Compound; Space group; Case; Functional; Result
ZrMoSi2C4; P3m1, #156; P3m1 order with 40% unlike pairs; HSE06; calculated energy band gap 0.00 eV
CoMn2TaO6; P1, #1; -; r²SCAN; "directional harmonic mean hole mass ⟨1/mh*⟩⁻¹ 1.963 m_e; max. atomic spin moment ms 4.318 μB"